| Formula | System | Method | Remark | E<sub>f</sub>(strained) − E<sub>f</sub>(unstrained) for q = +1 at E<sub>F</sub> = E<sub>VBM</sub>, hydrostatic ΔV/V<sub>0</sub> = -1.5% [meV] | E<sub>f</sub>(strained) − E<sub>f</sub>(unstrained) for q = +1 at E<sub>F</sub> = E<sub>VBM</sub>, hydrostatic ΔV/V<sub>0</sub> = +1.5% [meV] | Change in defect formation energy at -2% biaxial strain in the (001) plane for charge state +1, with the Fermi level at the VBM [meV] | Change in defect formation energy at +2% biaxial strain in the (001) plane for charge state +1, with the Fermi level at the VBM [meV] | Change in defect formation energy at -1% strain under uniaxial stress along [100] for charge state +1, most favorable orientation, Fermi level at the VBM [meV] | Change in defect formation energy at +1% strain under uniaxial stress along [100] for charge state +1, most favorable orientation, Fermi level at the VBM [meV] |
|---|---|---|---|---|---|---|---|---|---|
| 4H-silicon carbide | H<sub>i</sub> defect, lowest-energy configuration for each charge state | hybrid DFT (HSE06) | not checked against measurements | 42 | -41 | 153 | -2 | 62 | -19 |